- Ba1 Bi1 F7 Sn1 (R-3): DFT (r2SCAN) formation energy -3.01 eV per atom
- Cu2 Nb1 O6 Sb1 (C2/m): the RPA on the volume (on r2SCAN's orbitals) volume by the RPA 13.54 Å³ per atom
- Fe2Ru2CuGa7 (C2), (10-1) surface: DFT (r2SCAN) work function 4.63 eV
- O6 Os1 Pb2 Sc1 (C2/m): DFT (r2SCAN) formation energy -1.89 eV per atom
- CuIn3O6 (Ia-3): DFT (r2SCAN) largest atomic moment 0.99 μB, magnetisation 0.00 T, lead of parallel spins over the best other order -25 meV per magnetic atom
- Bi1 O4 Pb2 Tl1 (Cmm2): r2SCAN+rVV10 volume 19.9 Å³ per atom
- CrSbS3 (Pnma): DFT (r2SCAN) formation energy -0.69 eV per atom
- Ba1 Fe2 S4 (P4/nbm): DFT (r2SCAN) volume 24.9 Å³ per atom
- Fe3 Ge2 Sc2 Si3 (P4/mnc), double counting: fixed, kelvin: 600: PBEsol+DMFT at 600 K with a fixed double counting magnetic ions' share of the states at the poorer edge of the gap by DMFT, taken as 0 if there is no gap or a wide band sets it 0.00 %
- Be1 Ni1 Si1 (Pnma): DFT (r2SCAN) bulk modulus 178 GPa
- HfSnMoTe6 (P-1): r2SCAN+rVV10 (remark: the magnetic order is undecided) net magnetic moment 0.02 μB per atom
- ScGaSiO5 (P21/c): DFT (r2SCAN) net magnetic moment 0.00 μB per atom
- Fe6 Mo1 Ta2 (I41/amd), double counting: fixed, bands: pbesol, kelvin: 600: PBEsol+DMFT at 600 K with a fixed double counting, paramagnetic paramagnet's gap by DMFT 0.0 eV, mass enhancement by DMFT 2.07, electronic heat capacity coefficient γ by DMFT, per formula unit 92.6 mJ/(mol K²), paramagnet's largest lasting local moment along one axis by DMFT 0.91 μB, largest instantaneous local moment along one axis by DMFT 2.02 μB
- Fe2Pd3CuAl6 (P4/mmm), double counting: fixed, bands: pbesol, kelvin: 600: PBEsol+DMFT at 600 K with a fixed double counting magnetic ions' share of the states at the poorer edge of the gap by DMFT, taken as 0 if there is no gap or a wide band sets it 0.00 %
- Fe1 Ge1 Ni4 Te2 (R3m): DFT (r2SCAN) gain of a spin spiral over the lowest collinear order 0.0 meV per magnetic atom, twist of the spin spiral 0 ° per nm, angle from collinear of the spiral's nearest spins that turn 0.00 °
- BiRh3S6 (Pca21): r2SCAN+rVV10 density 6.46 g/cm³, energy above competing phases 66 meV/atom, cohesive energy 4.38 eV/atom